| Formula | Space group | Case | Method | Remark | Result |
|---|---|---|---|---|---|
| Cu1 Ge1 S7 Y3 | P63 | N atom occupying a S lattice site, 2b position, fractional coordinates 1/3, 2/3, 0.79 | DFT-HSE06 | further charges may be stable | transition level above valence band (0/-1) 0.64 eV; transition level below conduction band (0/-1) 2.22 eV |
| scheelite LuNbO4 | - | Cl atom occupying an O lattice site | DFT-HSE06 | - | transition level above valence band (+1/0) 3.93 eV; transition level below conduction band (+1/0) 1.43 eV; transition level above valence band (0/-1) 4.27 eV; transition level below conduction band (0/-1) 1.08 eV |
| Ca1 O6 P2 | Cc | C atom occupying an O lattice site, 4a site at (0.11, 0.1, 0.54) | r²SCAN with HSE06 band edges | - | transition level above valence band (+2/+1) 1.49 eV; transition level below conduction band (+2/+1) 6.20 eV; transition level above valence band (+1/0) 3.64 eV; transition level below conduction band (+1/0) 4.05 eV; transition level above valence band (0/-1) 3.97 eV; transition level below conduction band (0/-1) 3.72 eV |
| CaAg2O4 | I41/a | O vacancy | DD-RSH-CAM | - | transition level above valence band (+2/+1) 0.63 eV; transition level below conduction band (+2/+1) 2.34 eV; transition level above valence band (+1/0) 1.85 eV; transition level below conduction band (+1/0) 1.12 eV; transition level above valence band (0/-1) 2.17 eV; transition level below conduction band (0/-1) 0.79 eV |